DFT results

DFT-r2SCAN gives Zr<sub>2</sub>MoPd in P4/mmm, tetragonal (remark: without LO-TO splitting) a top zone-centre optical mode of 231 cm^-1.
DFT-HSE06 gives HfVF<sub>6</sub> in Fm-3m, cubic a total magnetic moment per atom of 0.4 Bohr magnetons per atom.
TASK gives MgSiO<sub>3</sub> in Ibam, orthorhombic a hole conductivity effective mass (directional harmonic mean) of 2.254 m₀.
HSE06+D3 gives GaSbSe<sub>4</sub> in P-42c, tetragonal (in the unit cell of GaPSe<sub>4</sub>) a computed VBM–CBM gap of 2.1 eV.